Computed values

SevenNet-l3i5 (machine-learned potential) run on monoclinic ordered PtNi3Ge0.5Si1.5 [#6] (remark: doubtful: it relaxed to a cell whose proportions differ from the given one's by over 8%) finished: formation energy from the elements = -0.53 eV per atom
PBEsol run on Pt8Ge3Si [Pmm2] finished: formation energy from the elements = -0.31 eV per atom
PBE run on Ti3GeS4O [P-6m2] finished: formation energy from the elements = -0.93 eV per atom
PBE run on Ba2SbTaS6 [R-3] finished: formation energy from the elements = -1.21 eV per atom
PBE+D3(BJ) run on TaAsCl [P-6m2] finished: formation energy from the elements = -0.46 eV per atom
LDA run on tetragonal Ba2TiNbO6 [#123] (remark: doubtful: it includes the strain energy of another functional's geometry) finished: formation energy from the elements = -3.40 eV per atom
LDA run on trigonal BiTaTe2Se2 [#156] (remark: doubtful: it includes the strain energy of another functional's geometry) finished: formation energy from the elements = -0.24 eV per atom
PBE run on hexagonal AuCo2Sn [#187] (remark: doubtful: it includes the strain energy of another functional's geometry) finished: formation energy from the elements = 0.27 eV per atom
PBE run on monoclinic Sc2O3 [#12] (remark: doubtful: it includes the strain energy of another functional's geometry) finished: formation energy from the elements = -3.58 eV per atom; vs expt.: Sc2O3 (Ia-3): formation enthalpy -455.4 kcal/mol (298 K)
PET-OMat-S (machine-learned potential) run on orthorhombic Co3Cu3Sn2 [#25] finished: formation energy from the elements = 0.08 eV per atom
PET-OMat-S (machine-learned potential) run on orthorhombic Ba2PbAs2 [#36] finished: formation energy from the elements = -0.83 eV per atom
PBEsol run on tetragonal ordered Cs0.5Rb0.5PbI3 [#123] finished: formation energy from the elements = -1.13 eV per atom